When monoclinic Ta3Nb2C5 (tantalum niobium carbide) [C2/m] is calculated with DFT (LDA), the enthalpy of formation is -0.66 eV per atom.